{"formula": "MgPd₂Y₃", "sg": "No. 123", "xc": "LAK", "average DOS within approximately ±0.4 eV of the Fermi level [states/eV per atom]": 0.653}
{"formula": "Sc4BiSb2", "sg": "I-42d", "xc": "LDA", "average DOS within approximately ±0.4 eV of the Fermi level [states/eV per atom]": 0.981}
{"formula": "Zr2AuGe2", "sg": "P4/mbm", "xc": "PET-OMat-S (machine-learned potential)", "enthalpy of formation [eV/atom]": -0.65}
{"formula": "ditantalum silicide", "sg": "No. 140", "case": "substitutional Cu impurity at the Si site, substituted fraction x = 1/8", "xc": "BLYP", "average DOS within approximately ±0.4 eV of the Fermi level [states/eV per atom]": 0.604}
{"formula": "Sn₄VS₅Se₅", "sg": "No. 156", "case": "neutral Li interstitial, vs. pure elements, 45 atoms/cell", "xc": "r²SCAN+D3(BJ)", "remark": "doubtful: it includes the strain energy of another functional's geometry", "formation energy [eV]": -1.86}
{"formula": "Ag₆Au₂Mn", "sg": "No. 2", "xc": "r2SCAN", "net magnetic moment μ [Bohr magnetons per atom]": 0.49}
{"formula": "ZnAu₇", "sg": "No. 225", "case": "substitutional Ag impurity at the Zn site, substituted fraction x = 1/4", "xc": "r2SCAN", "lattice constant a [Å]": 8.203, "mean distance between the dopant and its 12 nearest neighbours [Å]": 2.935, "ΔV/V (per-atom volumes) [%]": 0.589}
{"formula": "VSn2S5Se", "sg": "Cm", "case": "sheet, 1 layer", "xc": "MGGAC", "net magnetic moment μ [Bohr magnetons per atom]": 0.11}